Calculations on a single Ir adatom on Cu(100) under 1.5% of biaxial compression with transition-state theory on RPBE with r²SCAN+rVV10's prefactor (remark: not checked against measurements; the prefactor is assumed, and may be tenfold off) yield a rate constant k_ex(25 °C) per path for exchange with a surface atom of 0.47 s⁻¹, a rate constant k_ex(100 °C) per path for exchange with a surface atom of 170 s⁻¹, a rate constant k_ex(250 °C) per path for exchange with a surface atom of 150000 s⁻¹ and a rate constant k_ex(400 °C) per path for exchange with a surface atom of 6.4e+06 s⁻¹.